First-principles data

Sn5PbS2Se4 (space group C2/m); PBEsol; Debye temperature from elastic constants 247.1 K
In2GaSb3 (space group P3m1); PBEsol; Debye temperature from elastic constants 208.3 K
trigonal CaLaIrCu (space group P3m1); PBEsol; Debye temperature from elastic constants 215.4 K
orthorhombic Al<sub>2</sub>NP (space group Pmc2<sub>1</sub>); PET-OMat-S (machine-learned potential); Debye temperature from elastic constants 649.5 K
orthorhombic Rb<sub>4</sub>Br<sub>3</sub>I (space group Cmmm); LC-ωPBE; Debye temperature from elastic constants 128.4 K
orthorhombic Al<sub>3</sub>As<sub>2</sub>P (space group Imm2); MACE-MPA-0+D3(BJ) (machine-learned potential); Debye temperature from elastic constants 404.0 K
CsKAuSb (space group Ama2); MACE-MPA-0 (machine-learned potential); Debye temperature from elastic constants 109.7 K
orthorhombic Sc<sub>2</sub>SnTe<sub>4</sub> (space group Cmmm); PBEsol; Debye temperature from elastic constants 224.9 K